First-principles data

formula; space group; theory; result
orthorhombic As2GaMn3; Cmcm; DFT (r2SCAN); V/N 16.5 Å^3/atom
tetragonal FeGaLu2Mn2Si4; P4/mnc; DFT (r2SCAN); magnetic moment 0.00 Bohr magnetons per atom